| formula | symmetry | system | method | remark | net magnetic moment μ [Bohr magnetons per atom] | lab value |
|---|---|---|---|---|---|---|
| PuRu2Si2 (plutonium ruthenium silicide) | Fmmm | (001) biaxial strain, ε∥ = +3.6%, ε⊥ = 0 | DFT (r2SCAN) | not the ground state | 0.00 | - |
| Mn6CN2 | P-31m | under 10 GPa pressure | DFT (PBEsol) | - | 1.08 | - |
| RuCo4Ni3 | Pmm2 | - | DFT (PBEsol) | - | 0.89 | - |
| intermetallic MnIrPt6 | I4/mmm | - | DFT (PBEsol) | - | 0.00 | - |
| MnFe6Ge | P-6m2 | - | hybrid DFT (HSE06) | - | 2.68 | - |
| Cs2RbCoO6 (cesium rubidium cobalt oxide) | Fm-3m | - | rev-vdW-DF2 | - | 0.60 | - |
| intermetallic NiPt5Zn4 | P4/mmm | - | rVV10 | - | 0.11 | - |
| NiWO4 | P2/c | spins up-up-down-down | HSEsol | - | 0.00 | - |
| intermetallic Nb4Mo3Co2 | P-3m1 | - | DFT (PBEsol) | - | 0.21 | - |
| intermetallic Mn2PbAl | P4/mmm | at the lattice parameters of Mn2GaAl | DFT (r2SCAN) | - | 1.55 | - |
| intermetallic Al2Co5Ni | I4/mmm | - | BEEF-vdW | - | 0.85 | - |
| intermetallic Nb8Co | Fmmm | under 4 GPa pressure | DFT (r2SCAN) | - | 0.08 | - |
| intermetallic ScCo2Sn | Pm-3m | - | DFT (PBEsol) | - | 0.30 | ScCo2Sn (Fm-3m): saturation moment per atom = 0.255 μB (at 4.2 or 5 K) |
| Ba4ZrTaRu2O12 | R-3m | biaxial ε∥ = -1%, (0001) plane | DFT (r2SCAN) | - | 0.15 | - |
| Ag2CrO2 (silver chromium oxide) | P-3m1 | parallel spin alignment | LDA+U+SOC | - | 0.54 | - |
| VPtS4 (vanadium platinum sulfide) | P2/m | - | DFT (r2SCAN) | - | 0.17 | - |